{"formula": "Si0.5Ge0.5(100)-p(2×2) buckled-dimer surface, no adsorbates", "case": "etch step SOCl2(g) → Cl (on 1 Si) + SOCl (on 1 Ge) (SOCl2 breaking its S-Cl bond), supercell cross-section 1.22 nm²", "xc": "HSE06-D3(BJ)//r2SCAN+rVV10", "remark": "its k-points omit Γ, so the gap may be too wide; one random arrangement of the alloy", "calculated gap of the thin slab with its surface states (before the step) [eV]": 0.92, "highest occupied level of the slab (before the step, relative to vacuum) [eV]": -5.43, "lowest unoccupied level of the slab (before the step, relative to vacuum) [eV]": -4.51, "calculated gap of the thin slab with its surface states (with the products adsorbed) [eV]": 0.96}